DFT results

Task: estimate the r2SCAN+rVV10 result for AlInGa4Se3S3 in Cm (remark: doubtful: it includes the strain energy of another functional's geometry).
Answer: E_mix (ref. In₂Ga₄Se₃S₃ and Al₂Ga₄Se₃S₃, both Cm) 3.679 meV atom⁻¹